DFT results

With r²SCAN, we obtain for the indium scandium manganese oxide InScMn2O6 (P-3m1) (spins alternating (0001) planes) (remark: doubtful: it includes the strain energy of another functional's geometry) an E − EFM (FM-initialized reference) of 2.09 meV per Mn atom.
With GGA-PBEsol, we obtain for the indium gallium aluminum arsenide InGa4AlAs6 (P3m1) (-1% uniaxial strain along [0001]) a volume of 23.4 Å3/atom.